{"compound": "AgPd3Sr2", "space_group": "P63/mmc, No. 194", "method": "r2SCAN", "electronic DOS at the Fermi energy [per eV per atom]": 0.36}
{"compound": "RhK5O4F2", "space_group": "Amm2, No. 38", "method": "r2SCAN shifted to the HSE06 gap", "RI (long-wavelength limit)": 1.69, "electronic contribution to the dielectric constant": 2.86, "index of refraction at 589 nm": 1.77, "Δn(λ → ∞)": 0.052, "birefringence at a wavelength of 589 nm": 0.082, "photon energy hν at the 1 per micron onset of direct absorption [eV]": 2.64}